First-principles data

r2SCAN + SOC predicts that K4Pb9 (P21/m) has a r²SCAN bandgap including SOC of 0.52 eV.
r²SCAN gives double perovskite Ca2AlNbO6 a C44 of 130 GPa, a C55 of 118 GPa, a C66 of 100 GPa, a C15 of 4.3 GPa, a C25 of 3.4 GPa and a C35 of -4.9 GPa.
r2SCAN+rVV10 gives K5CuAs2 (P63/mmc, no. 194) an E above hull of 0.0 meV/atom, an atomization energy per atom of 2.32 eV per atom and a density of 2.60 g/cm³.
r2SCAN shifted to the HSE06 gap + SOC predicts that YBiO2F2 (P-4m2, no. 115) has a RI (long-wavelength limit) of 2.08, a high-frequency dielectric constant ε∞ of 4.34, a 589 nm refractive index of 2.16, a birefringence Δn at long wavelengths of 0.005, an optical birefringence at 589 nm of 0.002 and an Abbe's number of 19.
r²SCAN gives La4CoPd (C2/c) a Bader partial charge averaged over La sites of 0.84 e, a Bader partial charge averaged over Co sites of -1.45 e and a Bader partial charge averaged over Pd sites of -1.92 e.
r2SCAN+rVV10 gives AcIBrF (R3m, no. 160) a me* of 0.72 m₀.
r²SCAN gives Y2Mg3Au2 (C2/m, no. 12) an intensity reflection coefficient at 450 nm of 53 %, an intensity reflection coefficient at 550 nm of 60 %, an intensity reflection coefficient at 633 nm of 64 % and an intensity reflection coefficient at 650 nm of 64 %.
r2SCAN+rVV10 predicts that K5AgP2 (P63/mmc) has a me* of 0.28 m₀.